Computed values

## rhombohedral RuGaF6 (space group R-3), Li(i)^{0}, 32 atoms/cell
B3LYP results
calculated max. energy gap near E_F: 1.511 eV
calculated E_gap (HOMO-LUMO): 0.400 eV
total magnetization of the cell: 3 μ_B
maximum atom-resolved spin moment: 0.573 μ_B

## orthorhombic Ca4AgCuN2 (space group Amm2)
DFT-r2SCAN results
cell volume per atom: 19.6 Å^3/atom

## rhombohedral YAu4Zn3 (space group R-3m)
r2SCAN+SOC results
average DOS within approximately ±0.4 eV of the Fermi level: 0.354 states/eV per atom

## orthorhombic MgHg2SSe2 (space group Cmc2_1), (010) surface plane, d_slab = 10.9 Å
DFT-HSE06 results
calculated band gap: 1.82 eV

## triclinic V8GaC4 (space group P-1), Vac(V)^{0} (site 2 of 4), 26 atoms per supercell, pure elements as reference
PET-MAD-S 1.6 (machine-learned potential) results
defect formation energy: 3.49 eV

## tetragonal La2Zn4Ga3Sn (space group P-4m2), B(i)^{0}, 30 atoms/cell
vdW-DF2 results
average DOS within approximately ±0.4 eV of the Fermi level: 0.373 states/eV per atom

## rhombohedral Ca4Pt3 (space group R-3m)
PET-OMat-S (machine-learned potential) results
cell volume per atom: 24.4 Å^3/atom

## triclinic Au3Ge2 (space group P-1), (110) surface plane, d_slab = 8.9 Å
r2SCAN-L results
work function Φ: 4.68 eV

## D022 VAl3, Ag(V), 1/9 substitution
DFT (LDA) results
average DOS within approximately ±0.4 eV of the Fermi level: 0.377 states/eV per atom

## rhombohedral SrCaNiZn (space group R3m), (11-20) surface plane, d_slab = 8.3 Å
HISS results
remark: doubtful
average DOS within approximately ±0.2 eV of the Fermi level: 0.417 states/eV per atom

## rhombohedral LaAg2Zn (space group R-3m), (11-20) surface plane, d_slab = 11.4 Å
r2SCAN+SOC results
calculated band gap: 0.00 eV

## Ti2VCN2 (space group I4/mmm), (001) surface, 12.7 Å film
DFT-r2SCAN results
surface energy σ: 1.11 J m-2

## monoclinic Li4MgCdCo2N4 (space group Pm)
DFT-HSE06 results
remark: not the ground state
cell volume per atom: 10.4 Å^3/atom

## tetragonal Tl2ZnSnSe4 (space group I-42m), (100) surface plane, d_slab = 12.0 Å
DFT-HSE06 results
surface energy σ: 0.14 J m-2

## YAgS2, (001) thin film, around 12 Å in thickness, indices relative to the ordered structure's axes, outermost S exchanged for Se
HISS results
calculated minimum vertical band gap: 3.240 eV

## monoclinic RhAgTe4 (space group P2/m), Cd(Ag), 1/4 substitution
PET-OMAD-S (machine-learned potential) results
substitutional energy: -0.31 eV

## tetragonal Rh5GaS8 (space group I-4m2), O(i)^{0}, 28 atoms per supercell, pure elements as reference
SevenNet-0 (machine-learned potential) results
defect formation energy: -1.03 eV

## trigonal Ni5AgIn9 (space group P31m)
AM05 results
average DOS within approximately ±0.4 eV of the Fermi level: 0.311 states/eV per atom

## Sr2Pd3AuGa4 (space group P-4m2), Zn substituting for Ga (site 1 of 3), 1 in 16
r2SCAN+rVV10 results
average DOS within approximately ±0.4 eV of the Fermi level: 0.470 states/eV per atom

## trigonal Rh2Ga2Ge (space group P-3m1), (10-10) surface plane, d_slab = 7.2 Å
DFT-PBEsol results
work function Φ: 4.64 eV

## Hf4S7Se, V(Hf)^{0} (site 2 of 4) in a sheet, 36 atoms per supercell, pure elements as reference
DFT-PBEsol results
remark: doubtful: the cell, or its vacuum, may be too small for this result
defect formation energy: 7.87 eV

## Mn3ZnF8 (space group C222), neutral F vacancy (site 1 of 3), 36-atom cell
DFT-HSE06 results
remark: not the ground state
avg. 1NN radial relaxation around the defect (+ outward, − inward): -0.069 angstrom
maximum atomic displacement in the host lattice: 0.225 angstrom

## trigonal SbSeBr (space group P3m1)
HSE06+D3 results
calculated band gap: 1.44 eV
measured: SbSeBr (Pnma): band gap 1.92 eV (single crystal, photoconductivity spectrum)

## tetragonal La3ScPd12 (space group P4/mmm), La(i)^{0}, 32 atoms per supercell, pure elements as reference
r2SCAN+SOC results
remark: doubtful: it includes the strain energy of another functional's geometry
defect formation energy: 5.34 eV